4H-SiC, Al at the Si position adjacent to a C-on-Si antisite defect (Al(Si)–C(Si)), 4H polytype, charge -1, C1 symmetry, atom: the defect's C, with 4 C as neighbours
functional: r2SCAN
single-atom spring constant k_max along the stiffest direction with all other atoms clamped: 23.1 eV/Å²
on-site IFC (intermediate axis, other atoms fixed): 20.3 eV/Å²
lowest eigenvalue of the single-atom Hessian (all other atoms frozen): 19.9 eV/Å²